First-principles data

Task: estimate the LDA on r2SCAN+rVV10 geometries result for a free-standing (100) slab of polar orthorhombic (Pca21) Hf0.5Zr0.5O2 with 6 cation layers (polar axis c, Hf and Zr in alternate planes, 1×2 cell, bare, doped with 2 N for O and 1 O vacancy per 51 Å² cell, dopants in the outermost cation layer at the face with the lower vacuum level before doping) (remark: the same calculation in r2SCAN+rVV10 missed its lab check; the doped film is only metastable; the doped film is only metastable with the dopants in the middle).
Answer: segregation energy relative to dopants at the film center (negative when segregation is favored) -0.339 eV per N

Task: estimate the LDA on r2SCAN+rVV10 geometries result for a free-standing (100) slab of polar orthorhombic (Pca21) HfO2 with 6 cation layers (polar axis c, 1×2 cell, bare, doped with 2 N for O and 1 O vacancy per 51 Å² cell, dopants in the second cation layer) (remark: the same calculation in r2SCAN+rVV10 missed its lab check; the doped film is only metastable with the dopants in the middle).
Answer: segregation energy relative to dopants at the film center (negative when segregation is favored) -0.286 eV per N